Simulation summary

| Formula | System | Method | Remark | Result |
|---|---|---|---|---|
| amorphous In-Zn-O with In:Zn = 1:1 | O atom (bonded to 3 In and 1 Zn; 3.07 Å from the defect) at interstitial H (charge -1; as H on metal; nearest metals In at 1.7 Å, In at 1.9 Å, In at 2.7 Å, In at 2.8 Å and In at 3.4 Å) | HSE06 on r2SCAN geometries | such values missed their lab check; a learned potential made the glass; usually not the lowest form at this charge; the sign means little, as η is near 1 | ¹⁷O NMR quadrupolar coupling parameter C_Q -3.20 MHz |
| amorphous InGaZnO4 of low density (4.75 g/cm³) | O atom (bonded to 1 In and 2 Ga; 3.47 Å from the defect) at interstitial H (charge -1; as a hydroxyl; nearest metals Ga at 2.3 Å, Zn at 2.5 Å, Ga at 2.7 Å, Ga at 2.8 Å and Zn at 3.0 Å) | LAK on r2SCAN geometries | such values missed their lab check; a learned potential made the glass; it may ionize in a larger cell; metals trap two of the electrons, and in HSE06 such forms are almost never as stable as charge +1; includes a lasting rearrangement of the glass | ¹⁷O NMR quadrupolar coupling parameter C_Q 4.82 MHz |
| amorphous In-Zn-O with In:Zn = 5:1 | O atom (bonded to 3 In and 1 Zn at 2.12 to 2.29 Å), defect-free, quenched sample 2 | r2SCAN with semicore states | such values missed their lab check; a learned potential made the glass; the sign means little, as η is near 1 | ¹⁷O NMR quadrupolar coupling parameter C_Q -3.76 MHz |
| amorphous mixed oxide of indium, gallium and zinc in the atomic proportions 10:1:1 | O atom (bonded to 3 In at 2.12 to 2.15 Å), defect-free, quenched sample 4 | r2SCAN with semicore states | such values missed their lab check; a learned potential made the glass | ¹⁷O NMR quadrupolar coupling parameter C_Q 5.19 MHz |
| amorphous In-Ga-Zn oxide (In:Ga:Zn = 2:2:1) | O atom (bonded to 2 In and 2 Ga at 1.99 to 2.31 Å), defect-free, quenched sample 5 | r2SCAN with semicore states | such values missed their lab check; a learned potential made the glass | ¹⁷O NMR quadrupolar coupling parameter C_Q 1.94 MHz |
| amorphous In-Ga-Zn oxide (In:Ga:Zn = 2:1:1) | O atom (neighbours Ga at 2.01 Å (which has 5 O), In at 2.03 Å (4 O), In at 2.27 Å (5 O), In at 2.27 Å (5 O); 2.59 Å from the defect) at an O vacancy (charge 0; the missing O was bonded to 4 In; nearest metals In at 1.7 Å, In at 1.9 Å, In at 2.4 Å, In at 2.7 Å and In at 3.6 Å) | LAK on r2SCAN geometries | such values missed their lab check; a learned potential made the glass | ¹⁷O NMR quadrupolar coupling parameter C_Q -2.01 MHz; quadrupolar asymmetry parameter η_Q 0.53 |
| amorphous mixed oxide of indium, gallium and zinc in the atomic proportions 1:1:4 | O atom (bonded to 2 In, 1 Ga and 1 Zn; 2.83 Å from the defect) at an O vacancy holding one H (charge -1; as H on metal; the missing O was bonded to 1 In and 3 Zn; nearest metals Zn at 1.6 Å, Zn at 1.8 Å, In at 2.0 Å, Zn at 2.1 Å and Zn at 3.5 Å) | HSE06 on r2SCAN geometries | such values missed their lab check; a learned potential made the glass; it may ionize in a larger cell; metals trap two of the electrons, and in HSE06 such forms are almost never as stable as charge +1 | ¹⁷O NMR quadrupolar coupling parameter C_Q -2.69 MHz |
| Ga2O3 (amorphous) | O atom (bonded to 3 Ga; 2.95 Å from the defect) at an O vacancy (charge 0; the missing O was bonded to 3 Ga; nearest metals Ga at 1.4 Å, Ga at 1.5 Å, Ga at 2.3 Å, Ga at 3.2 Å and Ga at 3.6 Å) | r2SCAN | such values missed their lab check; a learned potential made the glass; the sign means little, as η is near 1 | ¹⁷O NMR quadrupolar coupling parameter C_Q 5.83 MHz; quadrupolar asymmetry parameter η_Q 0.90 |
| amorphous In-Ga-Zn oxide (In:Ga:Zn = 3:1:1) | O atom (bonded to 1 In and 3 Zn at 1.92 to 2.14 Å), defect-free, quenched sample 1 | r2SCAN | such values missed their lab check; a learned potential made the glass | ¹⁷O NMR quadrupolar coupling parameter C_Q 0.93 MHz; quadrupolar asymmetry parameter η_Q 0.81 |
| amorphous In-Ga oxide (In:Ga = 1:2) | O atom (bonded to 3 Ga at 1.84 to 2.08 Å), defect-free, quenched sample 2 | r2SCAN | such values missed their lab check; a learned potential made the glass | ¹⁷O NMR quadrupolar coupling parameter C_Q 5.63 MHz; quadrupolar asymmetry parameter η_Q 0.66 |
| amorphous mixed oxide of indium, gallium and zinc in the atomic proportions 4:2:3 | O atom (neighbours Zn at 1.99 Å (which has 5 O), In at 2.01 Å (4 O), In at 2.07 Å (5 O); 2.66 Å from the defect) at an O vacancy holding one H (charge +1; as H on metal; the missing O was bonded to 2 In and 1 Ga; nearest metals Ga at 1.6 Å, In at 2.1 Å, In at 2.9 Å, In at 3.1 Å and Ga at 3.2 Å) | HSE06 on r2SCAN geometries | such values missed their lab check; a learned potential made the glass; the sign means little, as η is near 1 | ¹⁷O NMR quadrupolar coupling parameter C_Q 5.79 MHz; quadrupolar asymmetry parameter η_Q 0.91 |
| amorphous In-Zn oxide (In:Zn = 1:5) | O atom (bonded to 4 Zn; 2.64 Å from the defect) at an O vacancy (charge 0; the missing O was bonded to 1 In and 3 Zn; nearest metals Zn at 1.7 Å, Zn at 1.8 Å, Zn at 2.1 Å, In at 2.2 Å and Zn at 2.9 Å) | LAK on r2SCAN geometries | such values missed their lab check; a learned potential made the glass; it may ionize in a larger cell | ¹⁷O NMR quadrupolar coupling parameter C_Q 2.82 MHz |